First-principles data

Hg3ZnS4 (Cm); HSE; calculated smallest direct gap 0.883 eV; hole mass (harmonic mean over directions) 0.229 m_e
Cd2CsP2Rb (C2/m); AM05; hole mass (harmonic mean over directions) 0.079 m_e
BLaNPt (P4/nmm), (100)-oriented surface, 9.5 Å thin film; DFT-LDA (remark: doubtful); density of states within about 0.2 eV of the Fermi level 0.431 states/eV per atom
SbAt3 (R-3), Ge substituting for Sb, 12.5% Ge; rVV10; calculated widest gap near the Fermi level 1.357 eV; calculated gap between filled and empty levels 0.000 eV
Au3Ca2Sr (P4/mmm), (110)-oriented surface, 10.3 Å thin film; r²SCAN; work function 2.7 eV
hexagonal H3O3Y (P6_3/m), (10-10)-oriented surface, 10.8 Å thin film; DFT-LDA (remark: doubtful: the cell isn't fully relaxed); surface energy 0.6 J/m²
Mg2O3Zn (Cmmm), (010)-oriented surface, 19.1 Å thin film; r²SCAN-L; electron affinity 2.5 eV
Al3Ga5N4P4 (R3m), As atom occupying a N lattice site (site 2 of 4), site fraction 1/12; r²SCAN; substitution energy 0.2 eV
NaAg2TlSe2 (P-3m1), (11-20) surface, 11.1 Å film; GGA-PBEsol; calculated band gap 0.4 eV
AgAuSc, (100)-oriented film, with a thickness of about 9 Å; GGA-PBEsol; lattice constant a 3.512 Å; lattice constant b 8.737 Å; mean distance to the nearest neighbour 2.766 Å; height between the outermost atoms 6.989 Å
AlZn7 (C2/m), neutral Zn vacancy (next to 12 Zn), 32-atom cell, Al-rich growth conditions; r²SCAN (remark: doubtful); formation energy 0.3 eV
Ta2RuCo5 (Cmmm); r²SCAN; density of states within about 0.4 eV of the Fermi level 0.922 states/eV per atom
C4NbTi2W (C2/m); GGA-PBEsol; volume 10 Å³ per atom
Cr4Ga (I4/m), (110)-oriented surface, 9.0 Å thin film; HSE; calculated band gap 0.0 eV
NbW2 (Fd-3m), Y atom occupying a Nb lattice site, site fraction 1/8; r²SCAN; substitution energy 0.0 eV
AlAs4Ga2In (Pmm2); HSE; calculated widest gap near the Fermi level 1.224 eV; calculated gap between filled and empty levels 1.224 eV
Ni2VZn (P4/mmm), (110)-oriented surface, 7.2 Å thin film; mBEEF; work function 4.6 eV
In2S3 (Imm2), (100)-oriented surface, 11.8 Å thin film; GGA-PBEsol; electron affinity 4.7 eV
Sc3TiN4 (Cmmm); DFT-LDA; density of states within about 0.4 eV of the Fermi level 0.193 states/eV per atom
Ag2AsSe3 (Imm2), (100)-oriented surface, 9.1 Å thin film; DFT-LDA; electron affinity 5.0 eV
N2PU2 (P-3m1), (10-11)-oriented surface, 8.7 Å thin film; DFT-LDA; net magnetic moment 0.4 μB per atom
As2BaLaNi2 (P-3m1), Pb atom occupying an As lattice site, site fraction 1/8; HSE; density of states within about 0.4 eV of the Fermi level 0.379 states/eV per atom
AlCuMg14 (P-6m2); GGA-PBEsol; density of states within about 0.4 eV of the Fermi level 0.355 states/eV per atom
CrNbTe5 (P2_1/m), (100)-oriented surface, 8.8 Å thin film; DFT-LDA; work function 5.0 eV